Simulation summary

MS-PBEl gives Cl_O (site 4 of 6) in monoclinic Ca₂LaRuO₆ (space group Pc) (site fraction 1/24) (remark: not the ground state) a calculated widest band gap in the vicinity of the Fermi level of 0.300 eV and a calculated ε(lowest unoccupied) − ε(highest occupied) of 0.049 eV. HSE06 gives a neutral O interstitial in UCdO4 (space group Cmmm) (24-atom cell) a calculated widest band gap in the vicinity of the Fermi level of 3.483 eV and a calculated ε(lowest unoccupied) − ε(highest occupied) of 3.483 eV. DSH predicts that Ge substituting for Sn in SnC2O4 (space group C2/c) (1 in 6) has a calculated widest band gap in the vicinity of the Fermi level of 5.179 eV and a calculated ε(lowest unoccupied) − ε(highest occupied) of 5.179 eV. HSE06 predicts that Cd substituting for Zn in FrZnAs (space group P63/mmc) (1 in 8) has a calculated widest band gap in the vicinity of the Fermi level of 0.558 eV and a calculated ε(lowest unoccupied) − ε(highest occupied) of 0.558 eV. r²SCAN gives H_O (2-fold site) in rhombohedral Ba₃As₂O₈ (space group R-3m) (site fraction 1/16) a calculated widest band gap in the vicinity of the Fermi level of 2.016 eV and a calculated ε(lowest unoccupied) − ε(highest occupied) of 1.153 eV. HSE06+D3(BJ) predicts that Mo4S2Se3Te3 (space group P1) has a calculated widest band gap in the vicinity of the Fermi level of 0.999 eV and a calculated ε(lowest unoccupied) − ε(highest occupied) of 0.999 eV. HSE06 gives Li_Zn (site 3 of 5) in monoclinic CdZn₅S₃Se₃ (space group Cm) (site fraction 1/15) a calculated widest band gap in the vicinity of the Fermi level of 2.522 eV and a calculated ε(lowest unoccupied) − ε(highest occupied) of 0.000 eV. HSE06 gives Sr_Y (8-fold site) in orthorhombic Y₃TaO₇ (space group Cmcm) (site fraction 1/12) (remark: doubtful: the cell's symmetry or starting geometry may have kept it from a lower structure) a calculated widest band gap in the vicinity of the Fermi level of 4.602 eV, a calculated ε(lowest unoccupied) − ε(highest occupied) of 0.000 eV, a total magnetic moment per cell of 1 μ_B and a maximum local spin moment of 0.302 μ_B. r2SCAN+rVV10 gives Pb_Ge⁰ (site 2 of 3) in γ-PbGe₄O₉ (supercell size: 28 atoms) a calculated widest band gap in the vicinity of the Fermi level of 3.171 eV and a calculated ε(lowest unoccupied) − ε(highest occupied) of 3.171 eV. r2SCAN+D4 gives rhombohedral NaHgF₃ (space group R3c) a calculated widest band gap in the vicinity of the Fermi level of 2.165 eV and a calculated ε(lowest unoccupied) − ε(highest occupied) of 2.165 eV. PBEsol gives CsCaP (space group P4/nmm) a calculated widest band gap in the vicinity of the Fermi level of 1.540 eV and a calculated ε(lowest unoccupied) − ε(highest occupied) of 1.540 eV. PBEsol0 gives Te_Be in orthorhombic BeSiN₂ (space group Pna2₁) (site fraction 1/8) a calculated widest band gap in the vicinity of the Fermi level of 2.798 eV and a calculated ε(lowest unoccupied) − ε(highest occupied) of 2.798 eV. r²SCAN predicts that Zn substituting for Cd (site 2 of 2) in Cd3Hg2S4Se (space group F222) (1 in 9) has a calculated widest band gap in the vicinity of the Fermi level of 0.522 eV and a calculated ε(lowest unoccupied) − ε(highest occupied) of 0.522 eV. HSE06 gives trigonal Rb₃KNa₂Bi₂ (space group P3m1) a calculated widest band gap in the vicinity of the Fermi level of 0.394 eV and a calculated ε(lowest unoccupied) − ε(highest occupied) of 0.394 eV. HSE06 gives B_Al⁰ in orthorhombic Ga₃Al₂B₃P₈ (space group P222) (supercell size: 32 atoms) a calculated widest band gap in the vicinity of the Fermi level of 1.624 eV and a calculated ε(lowest unoccupied) − ε(highest occupied) of 1.624 eV. PBEsol predicts that v_K⁰ (8-fold site) in tetragonal K₃CrO₈ (space group I-42m) (supercell size: 24 atoms) has a calculated widest band gap in the vicinity of the Fermi level of 1.006 eV and a calculated ε(lowest unoccupied) − ε(highest occupied) of 0.000 eV.